According to DFT (r2SCAN), ZrWN (space group P3m1, No. 156) has a density of states within about 0.2 eV of the Fermi level of 0.321 states/eV per atom, a mean Fermi velocity of 6.300 10⁵ m/s, a Drude plasma energy (mean over directions) of 5.066 eV, a Drude plasma energy (in the basal plane) of 4.833 eV, a Drude plasma energy (along c) of 5.501 eV and a resistivity times mean free path, ρλ (mean over directions) of 13.10 10⁻¹⁶ Ω m².
According to DFT (PBE), AgCuIn3 (space group P3m1) has a density of states within about 0.2 eV of the Fermi level of 0.355 states/eV per atom.
At the vdW-DF-cx level, HfTiC (space group R3m, No. 160) shows a density of states within about 0.2 eV of the Fermi level of 0.573 states/eV per atom, a mean Fermi velocity of 3.284 10⁵ m/s, a Drude plasma energy (mean over directions) of 3.738 eV, a Drude plasma energy (in the basal plane) of 4.009 eV, a Drude plasma energy (along c) of 3.125 eV and a resistivity times mean free path, ρλ (mean over directions) of 13.36 10⁻¹⁶ Ω m².
At the DFT (PBEsol) level, zinc selenide (space group P6<sub>3</sub>/mmc, No. 194) (remark: doubtful) shows a density of states within about 0.2 eV of the Fermi level of 0.100 states/eV per atom.